DFT results

GGA-PBEsol gives monoclinic BiIrO₄ (space group P2₁/c, #14) a theoretical bandgap energy of 0.00 eV. HSE predicts that the (101) surface of PdFeOTe (space group P4/nmm) (7.0 Å film) has a theoretical bandgap energy of 0.00 eV. GAM gives monoclinic BiCuAgSr₂As (space group Cm, #8) a theoretical bandgap energy of 0.00 eV. r²SCAN predicts that rhombohedral CdK₂Cs₂P₂(112̄0) surface (space group R3̄m, #166) (d_slab = 5.8 Å) has a theoretical bandgap energy of 0.80 eV. DFT-LDA gives trigonal IrRu₂O₆(0001) surface (space group P3̄m1, #164) (d_slab = 8.2 Å) a theoretical bandgap energy of 0.00 eV. r²SCAN predicts that trigonal Bi₂La₃S (space group P3̄m1, #164) has a theoretical bandgap energy of 0.00 eV. r²SCAN predicts that tetragonal SnPt₄(100) surface (space group I4/m, #87) (d_slab = 9.4 Å) has a theoretical bandgap energy of 0.00 eV. PBEsol+DMFT gives orthorhombic MnCuCs₂I₂Cl₄ (space group Fmmm, #69) (remark: doubtful: differences from other cells or methods may come from unequal k-meshes, smearings or other settings) a theoretical bandgap energy of 0.00 eV. DFT-LDA gives cubic GaCuZr (space group F4̄3m, #216) a theoretical bandgap energy of 0.00 eV. r²SCAN predicts that rhombohedral Zr₃N₂(0001) surface (space group R3̄c, #167) (d_slab = 10.4 Å) has a theoretical bandgap energy of 0.00 eV. HSEsol gives tetragonal PdMn₂Hf₃(110) surface (space group P4/mmm, #123) (d_slab = 4.5 Å) a theoretical bandgap energy of 0.00 eV. DFT-LDA predicts that monoclinic CaBaB₄F₁₆ (space group C2/m, #12) has a theoretical bandgap energy of 7.81 eV. TASK gives hexagonal BeNaSb(112̄0) surface (space group P6₃/mmc, #194) (d_slab = 8.3 Å) a theoretical bandgap energy of 2.28 eV. WC gives orthorhombic Al₃Zr₂(100) surface (space group Fdd2, #43) (d_slab = 11.9 Å) a theoretical bandgap energy of 0.00 eV. HSE gives monoclinic Hg₂CdS₃(010) surface (space group Cc, #9) (d_slab = 6.2 Å) a theoretical bandgap energy of 1.94 eV. HSE gives orthorhombic VMoW₂O₈(010) surface (space group Cmm2, #35) (d_slab = 6.8 Å) a theoretical bandgap energy of 0.29 eV. HISS predicts that monoclinic AuSc₄Se₃ (space group P2/c, #13) has a theoretical bandgap energy of 0.00 eV. HSE gives tetragonal AlNi₆Ti (space group P4/mmm, #123) a theoretical bandgap energy of 0.00 eV. vdW-DF-C09 predicts that trigonal In₂AuNiPd(112̄0) surface (space group P3m1, #156) (d_slab = 8.7 Å) has a theoretical bandgap energy of 0.00 eV. HSE predicts that Zr2HfTaC2N2 (space group C2/m) has a theoretical bandgap energy of 0.00 eV. DFT-LDA gives tetragonal Al₂SiTe(110) surface (space group I4̄2d, #122) (d_slab = 14.7 Å) a theoretical bandgap energy of 0.47 eV. B1WC predicts that monoclinic TaNa₂CsSe₃S (space group Cm, #8) has a theoretical bandgap energy of 3.04 eV. r²SCAN gives the (001) facet of cubic CsBH₄ (cesium tetrahydroborate) (space group F4̄3m, #216) (d_slab = 14.4 Å) a theoretical bandgap energy of 5.96 eV. HSE gives hexagonal Ga₆ScY₂(101̄0) surface (space group P6/mmm, #191) (d_slab = 12.7 Å) a theoretical bandgap energy of 0.00 eV.